Simulation summary

thermal ALD of TiSi2 on Si-terminated C54-TiSi2(111) from Ti(CH3)2Cp2, then SiH3CH3, doses: 10 Pa for 2 s then 100 Pa for 10 s, with 5 s purges; a mean-field microkinetic model on RPBE//rev-vdW-DF2 (worse than guessing on published processes) (remark: this model missed its lab check; the model has no sink for the precursor's carbon, so any that stays limits growth; saturation is unsure, as dense layers rebuild the surface; no growth of TiSi2, with solid C favoured; that may be false, as this functional puts deposition too far uphill; not yet steady); net Si GPC at 100 °C: 0.016 atoms/nm²; net Ti GPC at 100 °C: 0.00 atoms/nm²
thermal ALD of WSi2 on Si-terminated tetragonal WSi2(112) from WO2Cl2, then SiCl4, then H2, doses: 10 Pa for 2 s then 100 Pa for 10 s then 100 Pa for 10 s, with 5 s purges; a mean-field microkinetic model on optB88-vdW//rev-vdW-DF2 (worse than guessing on published processes) (remark: this model missed its lab check; some by-products' volatility is assumed; saturation is unsure, as dense layers rebuild the surface; no growth of WSi2, with solid SiO2 favoured; that may be false, as this functional puts deposition too far uphill; not yet steady); net Si GPC at 100 °C: -0.0076 atoms/nm²; net W GPC at 100 °C: 0.014 atoms/nm²; net Si GPC at 300 °C: -0.0070 atoms/nm²; net W GPC at 300 °C: 0.00 atoms/nm²; net Si GPC at 400 °C: -0.018 atoms/nm²; net W GPC at 400 °C: 0.00 atoms/nm²